Simulation summary

- amorphous InGaZnO4 (cooled at 3 K/ps), O atom (bonded to 1 In, 1 Ga and 1 Zn; 2.71 Å from the defect) at an O vacancy holding one H (charge -1; as H on metal; the missing O was bonded to 1 In, 1 Ga and 2 Zn; nearest metals Zn at 1.6 Å, Zn at 1.9 Å, Ga at 2.2 Å, In at 2.6 Å and Ga at 3.0 Å): r²SCAN (remark: not checked against measurements; a learned potential made the glass; metals trap two of the electrons, and in HSE06 such forms are almost never as stable as charge +1; without the cell's charged background, about 0.2 eV higher per unit of positive charge; with the core hole its sign may differ) initial-state O 1s binding energy relative to the average for oxygen in the defect-free film -0.30 eV, defect-induced initial-state shift in the O 1s binding energy of the same atom -0.01 eV